Compound  Case  Method  Remark  Arrhenius activation energy for reaction from the adsorbed state (250 °C) [eV]  log10[k(250 °C)/s⁻¹] for the adsorbed precursor state reacting  log10 of the reaction probability per impingement at T = 250 °C
bare amorphous HfO2 substrate  reaction Hf(NMe2)4 → Hf(NMe2)3* + NMe2* (Hf(NMe2)4 = tetrakis(dimethylamido)hafnium) at a full inhibitor layer of aniline (bound by aniline → C6H6N* + H*; 1.7 per nm²), less one molecule per cell,, cell footprint 1.19 nm², gas pressure set to 10 Pa  transition-state theory on ωB97M-V//r2SCAN+rVV10  not checked against measurements; from a constrained structure, not a true saddle; one patch of a glass that a learned potential made; the constraint may raise the top; the reference layer relaxed to a lower form; with estimated vibrations  1.11  2.4  0.0